DFT results

- orthorhombic Pca2₁ HfO2, (001) film, biaxial in-plane strain of 0%: r2SCAN meta-GGA (remark: not checked against measurements) calculated band gap 4.98 eV
- unsupported (101) nanosheet comprising 5 cationic layers of t-ZrO2 (P42/nmc), reference cell for hkl: 3.6 × 3.6 × 5.2 Å, adsorbate loading per face: 4 HF per 45 Å²: r²SCAN+rVV10 (remark: not checked against measurements) change from the bulk in the spacing between cation layers 1 and 2 (counted from the surface, mean of both faces) 0.4 %, change from the bulk in the spacing between cation layers 2 and 3 (counted from the surface, mean of both faces) 0.4 %
- pair of neutral P and Zr atoms in vacuum, lowest-lying state found, unrestricted orbitals: scalar-relativistic r²SCAN expectation value of S² (0.2 Å apart) 0.75, expectation value of S² (0.25 Å apart) 0.75, expectation value of S² (0.3 Å apart) 0.75, expectation value of S² (0.35 Å apart) 0.75, expectation value of S² (0.4 Å apart) 0.75, expectation value of S² (0.45 Å apart) 0.75
- single Nb adatom on monolayer h-BN, not reacted with the substrate: HSE06+D3(BJ)//r²SCAN+rVV10 (remark: the same calculation in r2SCAN+rVV10 missed its lab check) binding energy against the free atom (positive if bound) 0.91 eV
- alpha-quartz silicon dioxide in P3_221, V_O-S_O pair, N↑ − N↓ equivalent to 0 μB at q = 0 and 1 μB at q = -1: HSE06 hybrid DFT (remark: the same atoms are lower as another defect; such values missed their lab check) relaxation energy (charge 0, from the geometry of charge -1) 1.75 eV, Huang Rhys factor (charge 0, from the geometry of charge -1) 58, effective phonon energy (charge 0, along the 0/-1 configuration coordinate) 26 meV, effective phonon energy (charge -1, along the 0/-1 configuration coordinate) 27 meV, emission width at 0 K (hole capture at charge -1) 0.64 eV
- cubic Y2O3 in Ia-3, Sn on Y's site, on the 8a site with 6 O neighbours at a mean 2.28 Å: HSE06 hybrid DFT (remark: a further charge may be stable; this method missed its lab check) highest stable charge 1 e
- the reaction cyclo[CH2CH2CHCHCH]* → CpH* + H* on Mo(321): harmonic transition-state theory on rev-vdW-DF2 (remark: this method missed its lab check on barriers) log10 of the forward rate constant in s⁻¹ (200 °C) 10.5, log10 of the forward rate constant in s⁻¹ (300 °C) 10.9, log10 of the forward rate constant in s⁻¹ (400 °C) 11.1, log10 of the backward rate constant in s⁻¹ (300 °C, per site at unit coverages) 5.8
- bare Al(111), reaction SiMe3(NMe2) → SiMe3* + NMe2* (dissociative adsorption), 1.10 nm² cell: r²SCAN+rVV10 (remark: this method missed its lab check on barriers) activation barrier (from the adsorbed state) 1.42 eV, transition-state energy (relative to the separated reactants) 0.78 eV, reverse barrier 0.81 eV, overall barrier (largest rise from any state to a later one) 1.42 eV
- the reaction NiCp2* + H* → Ni(Cp)* + CpH* on Ni-terminated δ-Ni2Si(100) (axes b < a < c): r²SCAN+rVV10//rev-vdW-DF2 (remark: the same calculation in rev-vdW-DF2 missed its lab check; the path may rise further; only an estimate, as no saddle converged) activation barrier from the separately adsorbed reactants 1.03 eV
- an isolated pair of neutral B and Na atoms, lowest electronic state found, head-on collision, by centre-of-mass energy: scalar-relativistic r²SCAN (remark: not checked against measurements) distance of closest approach (at 1 eV) 1.705 Å, distance of closest approach (at 3 eV) 1.494 Å, distance of closest approach (at 10 eV) 1.151 Å, distance of closest approach (at 30 eV) 0.849 Å, distance of closest approach (at 100 eV) 0.603 Å, distance of closest approach (at 300 eV) 0.416 Å
- pristine Ru(0001), triethylaluminium adsorbed, 1.01 nm² supercell: transition-state theory on optB88-vdW//r²SCAN+rVV10 (remark: not checked against measurements) Arrhenius activation energy of molecular desorption (250 °C) 2.31 eV, log10 of the rate constant of molecular desorption in s⁻¹ (150 °C) -8.1, log10 of the rate constant of molecular desorption in s⁻¹ (250 °C) -2.8, log10 of the rate constant of molecular desorption in s⁻¹ (350 °C) 0.8, log10 of the rate constant of molecular desorption in s⁻¹ (450 °C) 3.3
- the second transition state in the aqueous cleavage of the Si-N bond of SiF3-NHSiH3 (a cluster model of silicon nitride) by OH⁻ with N(CH3)4⁺, 3 further explicit waters, etchant at 1 mol/L, its parts already together, associative path; at this point: H transfer: B3LYP-D4/C-PCM Si-N distance (bond to the leaving group) 1.899 Å, magnitude of the imaginary frequency 859 cm-1